Crystal  System  Theory  Remark  Result
(110) face of silicon with every top atom singly terminated by hydrogen and a subsequent HCl loading of 1.6 nm⁻²  recoil ejection of Cl from the surface, outward normal impulse on an outermost chlorine atom bound to 1 surface silicon atom, 1.25 nm² simulation cell at 0 K  RPBE on r2SCAN geometries  the same calculation in r2SCAN missed its lab check on differences between elements' cohesive energies  frozen-atom removal energy (to take neutral Cl far away with every atom frozen) 4.19 eV
rearranged form of fluorinated monoclinic HfO2(-111), with F, then modified (O replaced by 2 F: 4.6 per nm²)  recoil ejection of HfF4 from the surface, outward kick normal to the surface on all of HfF4 including shared ligands, 2 Hf-F and 2 F-Hf bonds to the surface, Hf 1.26 Å below the highest atom, A = 1.31 nm², T = 0 K  DFT (r2SCAN)  not checked against measurements  frozen-atom removal energy (to take neutral HfF4 far away with every atom frozen) 5.86 eV
clean Mo(211)  recoil ejection of Mo from the surface, θ = 0° kick along the outward normal to Mo, anchored by 12 Mo-Mo bonds, 1.05 Å below the highest atom, 0.97 nm² cell, 0 K  DFT (r2SCAN)  this method missed its lab check on differences between elements' cohesive energies  frozen-atom removal energy (to take neutral Mo far away with every atom frozen) 8.35 eV